DFT results

[LDA] Nb2FePd in P4/mmm, tetragonal: electronic density of states near the Fermi level (within about 0.4 eV) = 0.945 states/eV per atom
[r²SCAN+rVV10] (10-10) YCu3Ga2 surface in P63/mmc, hexagonal, 10.6 Å thick: electronic density of states near the Fermi level (within about 0.2 eV) = 0.422 states/eV per atom
[r²SCAN+SOC] Pt7Cu in Fm-3m, Mg substituting for Pt (next to 2 Cu and 10 Pt), 1 in 28: electronic density of states near the Fermi level (within about 0.4 eV) = 0.989 states/eV per atom
[PBEsol] silver gallium ditelluride (AgGaTe2) in I-42d, tetragonal, Cr_{Ag}, substitution level 1/8: total magnetization of the cell = 4.949 Bohr magnetons, largest atomic spin magnetic moment = 3.575 Bohr magnetons